Calculations on NaScS2 (R3m) with r2SCAN meta-GGA yield an average lattice thermal conductivity at room temperature of 5.923 W/(m K), a κL perpendicular to c at room temperature of 7.541 W/(m K), a phonon thermal conductivity along the c-axis at room temperature of 2.687 W/(m K) and an isotopically pure lattice thermal conductivity κ_pure at room temperature, averaged over x, y and z of 5.945 W/(m K).